Simulation summary

compound  symmetry  functional  result
Rb2MnSnO4  I-4  r2SCAN+U  electron eff. mass (ab plane) 0.42 mₑ; me* along c 0.39 mₑ
CdCl₆LaTl  P-31c, trigonal  r2SCAN+rVV10  ΔHf -1.94 eV atom⁻¹